Computed values

With r²SCAN+rVV10, we obtain for Ba3InAs3 (Pnma, #62) a total magnetic moment per atom of 0.00 μB/atom.
Calculations on V4O9 (C2/m, #12) with r²SCAN+U+rVV10 yield a K0 of 69 GPa.
Calculations on a (30-31) slab of CaAl3 (P63/mmc, #194) with DFT-r2SCAN yield a work function Φ of 3.34 eV.
Calculations on Rb2LiLaH6 (Fm-3m, #225) with r²SCAN+U ΔSCF, scaled to measurement yield an estimated energy of the first Ce³⁺ 4f–5d absorption band of 2.09 eV.
Calculations on Cu16Mg7PdSi8Se24S8 (Cm, #8) with r²SCANh yield a density of 4.55 g/cm^3 and an energy relative to competing phases of 20 meV atom⁻¹.
With DFT-r2SCAN, we obtain for a (10-10) slab of LiCu3AlSbO6 (P6322, #182) a surface energy of 1.03 J m-2.
Calculations on LiCuTe (F-43m, #216) with DD-r²SCANH with spin-orbit coupling yield a bandgap difference (lowest direct − fundamental, DD-r2SCANH) of 0.22 eV.
With DFT-r2SCAN, we obtain for Co5Si (P4/mmm, #123) a formation energy of -0.08 eV per atom.
Calculations on a (0001) slab of Li2Mg3Ni (P-3m1, #164) (no spin) with DFT-r2SCAN yield a work function Φ of 3.27 eV.
Calculations on RuRh7As4 (P-43m, #215) with DFT-r2SCAN yield an atomic volume of 15.4 Å3/atom.
With DFT-HSE06, we obtain for LaInN2 (Pna21, #33) a formation energy of -0.63 eV per atom.
Calculations on La3GdW6O24 (P1, #1) with DFT-r2SCAN yield an atomic volume of 14.8 Å3/atom.
Calculations on MgMoO4 (P-1, #2) with DFT-r2SCAN yield a formation energy of -2.49 eV per atom. As measured, MgMoO4 (C2/m) has a formation enthalpy of -341.2 kcal/mol (298 K, EMF).
Calculations on ordered Sn0.125Si0.875 (P-43m, #215) with DFT-r2SCAN yield a density of 3.01 g/cm^3, an energy relative to competing phases of 80 meV atom⁻¹ and a cohesive energy (E_coh) of 4.41 eV per atom.
Calculations on SmMgSi (P-62m, #189) with DFT-r2SCAN yield a minimum swap energy ΔE_swap over pairs of unlike atoms of 1.58 eV.
With DFT-r2SCAN, we obtain for a neutral vacancy on the O sublattice (V_O) in ordered Li2Hf0.5Ti0.5O3 (C2/c, #15) (O-rich) an energy of formation of 6.59 eV.